{"compound": "Zn3PtBa(100)", "space_group": "I4mm, No. 107", "system": "film thickness 8.8 Å", "method": "DFT (PBEsol)", "average nearest-neighbor distance [Å]": 2.653, "film thickness t from the outermost nuclear positions [Å]": 7.557, "shortest interatomic distance d_min [Å]": 2.492}
{"compound": "TiCaSb2(11-20)", "space_group": "R3m, No. 160", "system": "film thickness 8.1 Å", "method": "DFT (PBEsol)", "DOS within ~0.2 eV of E_F [states/eV per atom]": 0.550}
{"compound": "phi-In2Ag", "space_group": "I4/mcm, No. 140", "system": "Fe(Ag), 1 out of 8", "method": "PET-OMat-S (machine-learned potential)", "substitutional energy [eV]": 0.8}
{"compound": "Pb3S2Se(010)", "space_group": "C2/c, No. 15", "system": "film thickness 19.0 Å", "method": "DFT-LDA", "CBM depth below vacuum [eV]": 4.3}
{"compound": "Ti4V2C3N3", "space_group": "P3m1", "system": "neutral C-on-N antisite (site 2 of 3), 48-atom cell, from the pure elements", "method": "GAM", "remark": "doubtful: it includes the strain energy of another functional's geometry", "ΔE_f [eV]": 1.4}
{"compound": "BiNiAu", "space_group": "F-43m, No. 216", "system": "Au(Bi)^0, 24-atom supercell, elemental reference states", "method": "HSE06 hybrid DFT", "remark": "doubtful: it includes the strain energy of another functional's geometry", "ΔE_f [eV]": 1.2}
{"compound": "Hf2S3Te", "space_group": "Pm, No. 6", "method": "HSE06+D3", "calculated bandgap [eV]": 0.4}
{"compound": "HfZrPdS6", "space_group": "P1", "method": "DFT (PBEsol)", "density [g cm⁻³]": 5.209, "average nearest-neighbor distance [Å]": 2.318, "lattice parameter a [Å]": 3.416, "b lattice parameter [Å]": 5.818, "cell length c [Å]": 9.827, "average distance between Zr and its 7 nearest neighbours [Å]": 2.612}
{"compound": "magnesium zirconate (MgZrO3)", "space_group": "R-3, No. 148", "system": "(11-20) facet, film thickness 8.0 Å", "method": "DFT (PBEsol)", "CBM depth below vacuum [eV]": 2.8}
{"compound": "Zn4CuAu2(0001)", "space_group": "R-3m, No. 166", "system": "film thickness 6.8 Å", "method": "r²SCAN+SOC", "γ_surf [J m⁻²]": 1.0}
{"compound": "ZnBeS2", "system": "(11-20)-oriented film, slab thickness ca. 7 Å, Miller indices {110} in the underlying cubic lattice, Se substitution at the outermost S positions", "method": "DFT (PBEsol)", "average nearest-neighbor distance [Å]": 2.121, "out-of-plane distance between the outermost atoms [Å]": 6.391, "minimum distance d_min from a substitution site to any atom in the rest of the slab [Å]": 2.156}
{"compound": "MoV8Nb3", "space_group": "P3m1, No. 156", "system": "Ta(Nb) (next to 4 Nb and 12 V), 1 out of 9", "method": "r2SCAN meta-GGA", "lattice parameter a [Å]": 5.049, "cell length c [Å]": 8.059, "average nearest-neighbor distance at the 16-coordinate dopant site [Å]": 2.974, "ΔV_atom/V_atom [%]": -0.088}